Ta3NbC4 (Cmmm) was studied in MACE-MPA-0 (machine-learned potential) (remark: without LO-TO splitting), where its top optical phonon equals 681 cm⁻¹.